Q: What does DFT-PBE give for tetragonal CoNiSi4 [P4/mmm]?
A: The a is 3.805 Å and the lattice parameter c is 5.385 Å.

Q: What does PBE+D3(BJ) give for monoclinic In6Ga6P9SbAs2 [Pm] (remark: doubtful: it includes the strain energy of another functional's geometry)?
A: The alloy formation enthalpy from the Pmm2 parent compounds In2Ga2P3As and In2Ga2P3Sb is 2.230 meV per atom.